Simulation summary

formula	space group	system	method	remark	result
the bcc Mo(110) / 1 atomic plane of bcc Ta(110) / bcc Mo(110) junction	-	listed from the bottom up, strained by up to 3.1%, close-packed rows parallel	r2SCAN + Landauer transport	this method missed its lab check on sharp joins of pure metals; an idealized interface	area-normalized resistance 0.453 fΩ m²; mean electron reflection probability 33.8 %; Landauer conductance divided by cross-sectional area 0.7463 ×10¹⁵ S/m²
α-Al2O3	R-3c	fluorine replacing oxygen complexed with an oxygen vacancy (FO–VO), charge 0, spin 1/2, about C1 symmetry, nucleus: Al with 5 O at 1.88 to 2.01 Å, 2.71 Å from the atom with the most spin	PBEsol on HSE06 geometries	the isotropic part lacks core polarization	a_iso(²⁷Al) 459 MHz; axial part b of the aluminum-27 hyperfine interaction (A∥ = A_iso + 2b) 16.3 MHz
amorphous mixed oxide of indium, gallium and zinc in the atomic proportions 1:3:2	-	Ga atom (neighbours O at 1.85, 1.89 and 1.92 Å; nearest metal Ga at 2.85 Å; 1.82 Å from the defect) with the most spin in its sphere at an O vacancy holding one H (charge 0; as H on metal; the missing O was bonded to 2 Ga and 1 Zn; nearest metals Ga at 1.7 Å, Ga at 1.8 Å, Zn at 2.0 Å, Ga at 3.5 Å and Zn at 3.6 Å)	LAK on r2SCAN geometries	a learned potential made the glass; this form is never the stable one in HSE06	integrated s spin density within the atom's PAW sphere 0.154 electrons; p contribution to the atom's net spin in its projector augmented-wave (PAW) sphere 0.132 electrons; d-orbital spin population in the atom's PAW sphere -0.002 electrons
an isolated pair of neutral Ta atoms	-	lowest electronic state found, head-on collision, by centre-of-mass energy	scalar-relativistic LDA	not checked against measurements; lacks spin-orbit coupling, which matters here	r_min(E = 1 eV) 1.681 Å; r_min(E = 3 eV) 1.640 Å; r_min(E = 10 eV) 1.537 Å; r_min(E = 30 eV) 1.385 Å; r_min(E = 100 eV) 1.174 Å